Calculated properties

We ran DFT (r2SCAN) on Heusler InMnNi₂ and found that its reflectivity at 450 nm is 35 %, its reflectivity at 550 nm is 52 %, its reflectivity at 633 nm is 51 % and its reflectivity at 650 nm is 51 %.

We ran r2SCAN+rVV10 on C12H8ClN3OS (space group P-1) and found that its mean Bader basin volume V_Bader of C is 10.2 Å³, its mean Bader basin volume V_Bader of H is 5.6 Å³, its mean Bader basin volume V_Bader of O is 14.6 Å³, its mean Bader basin volume V_Bader of N is 12.5 Å³, its mean Bader basin volume V_Bader of S is 33.9 Å³ and its mean Bader basin volume V_Bader of Cl is 31.6 Å³.

We ran hybrid DFT (HSE06) on the barium iron niobium oxide Ba₈FeNb₆O₂₄ (space group #12) and found that its calculated minimum direct band gap is 2.13 eV.

When the barium silicide Ba₃Si₂ (space group #65) is calculated with DFT (r2SCAN), the Vzz(Si) is -3.30 ×10²¹ V/m² and the η of the EFG at Si is 1.

We ran DFT (r2SCAN) on the magnesium osmium oxide MgOs₂O₆ (space group #136) and found that its energy above the ground-state hull is 0.0 meV atom⁻¹, its atomization energy per atom is 5.47 eV/atom, its mass per unit volume is 8.55 g cm⁻³ and its formation energy E_f calculated with spin–orbit coupling (SOC) is -1.584 eV/atom.

When the scandium vanadium telluride Sc₂VTe₄ (space group #8) is calculated with r2SCAN+rVV10, the single-crystal elastic constant C46 is 5.7 GPa.

When ZrSrSi₃O₉ (space group #188) is calculated with DFT (r2SCAN), the mean atomic volume is 13.7 Å³ per atom.

We ran DFT (r2SCAN) on intermetallic LaPt₂Ga (space group #194) and found that its ε1 at 633 nm is -2.8 and its imaginary part of the relative permittivity at 633 nm is 9.5.

When the potassium yttrium copper antimonide KYCu₂Sb₂ (space group #164) is calculated with r2SCAN+rVV10, the absorptive part of the interband relative permittivity at 3 eV is 9.2 and the absorptive part of the interband relative permittivity at 5 eV is 8.1.

We ran DFT (r2SCAN) on the thallium copper protactinium sulfide Tl₂Cu₂PaS₄ (space group #12) and found that its Pa spin moment magnitude (with SOC) is 0.62 Bohr magnetons and its total spin magnetic moment with spin-orbit coupling is 0.86 μB per formula unit.

We ran DFT (r2SCAN) on the yttrium iridium platinum silicide Y₂IrPtSi₄ (space group #38) and found that its absorptive part of the interband relative permittivity at 0.5 eV is 46, its absorptive part of the interband relative permittivity at 0.75 eV is 38, its absorptive part of the interband relative permittivity at 1 eV is 28, its absorptive part of the interband relative permittivity at 1.25 eV is 20, its absorptive part of the interband relative permittivity at 1.5 eV is 18 and its absorptive part of the interband relative permittivity at 2 eV is 13.

We ran r2SCAN+rVV10 on La₈GeTe₄S₃ (space group #166) and found that its centroid of the occupied S 3p PDOS (EF = 0) is -4.66 eV.